We ran ωB97M-V//ωB97X-D3(BJ) on gaseous RuF2Cl (name: chlorodifluororuthenium) and found that its ground-state spin multiplicity (2S + 1) is 4.

When an aluminum vacancy in AlN (total magnetic moment 2 μB for q = +1 and 3 μB for q = 0) is calculated with HISS + one-dimensional multiphonon theory with HSE06 coupling (remark: may be a broken-symmetry spin state; such values missed their lab check badly, and real capture can be far faster), the direct MPE hole capture cross section at 300 K (initial charge 0) is 9.2e-17 cm².

When B-decorated Σ3 (111)[1-10] STGB of BCC W (interstitial solute, 2.87×10¹⁴ atoms/cm²) is calculated with LAK + Landauer transport (remark: the same calculation in r2SCAN missed its lab check on pure metals' clean boundaries; may not be converged), the additional specific resistance due to the solute is -0.070 fΩ m², the ASR (area-specific resistance) is 1.60 fΩ m², the average electron reflection coefficient is 54.1 % and the Landauer conductance per unit cross-sectional area is 0.3375 ×10¹⁵ S/m².

We ran scalar-relativistic r2SCAN on a free pair of neutral arsenic and osmium atoms (projectile: As, target: Os at rest, energy: lab frame, scattering: classical, potential: repulsive part, state: lowest found) (remark: not checked against measurements) and found that its nuclear stopping cross section at 139 eV is 264 eV Å², its nuclear stopping cross section at 418 eV is 516 eV Å², its nuclear stopping cross section at 1394 eV is 974 eV Å² and its nuclear stopping cross section at 4182 eV is 1640 eV Å².